DFT results

When Cu5Au5Zn2 in C2/m is calculated with r2SCAN, the states at the Fermi level is 0.27 per eV per atom.

We ran r2SCAN on AuNb3Ta4 in Pmmm, no. 47 and found that its permittivity at 633 nm (ε1) is -8.9 and its permittivity at 633 nm (ε2) is 21.

We ran r2SCAN on Ti3IrPtIn3 in P-6 and found that its plasma frequency is 2.34 eV, its rms Fermi velocity is 2.71 ×10⁵ m/s, its resistivity times mean free path is 28.4 ×10⁻¹⁶ Ω m², its lowest plasma frequency is 1.51 eV, its highest plasma frequency is 3.44 eV and its resistivity times mean free path along best axis is 14.4 ×10⁻¹⁶ Ω m².

We ran r2SCAN+U on CrOF3 in P41, no. 76 and found that its hole mass (in the ab plane) is 19 m_e and its hole mass (along c) is 38 m_e.

We ran r2SCAN on Ti3CoC in Cmcm and found that its mean Bader charge (Ti) is 1.33 e, its mean Bader charge (Co) is -1.91 e and its mean Bader charge (C) is -2.08 e.

When CuBaLiAs2 in I-4m2, no. 119 is calculated with r2SCAN, the plasma frequency is 1.36 eV, the rms Fermi velocity is 3.67 ×10⁵ m/s, the resistivity times mean free path is 102 ×10⁻¹⁶ Ω m², the lowest plasma frequency is 1.26 eV, the highest plasma frequency is 1.53 eV and the resistivity times mean free path along best axis is 79.0 ×10⁻¹⁶ Ω m².

We ran r2SCAN+U+rVV10 on VCs3Cl7 in P4/mbm, no. 127 and found that its electron density of states mass is 2.5 m_e, its effective density of conduction states at 300 K is 9.8e+19 per cm³, its distance to the next conduction band of its spin is 0.04 eV, its distance to the conduction bottom of the other spin is 0.85 eV, its hole mass is 4.7 m_e and its hole density of states mass is 12 m_e.

When Zn6Co6Zr in Immm, no. 71 is calculated with r2SCAN, the nearest neighbours (Co–Co) is 2.41 Å, the nearest neighbours (Co–Zn) is 2.48 Å, the nearest neighbours (Zn–Zn) is 2.56 Å and the nearest neighbours (Zr–Zn) is 2.84 Å.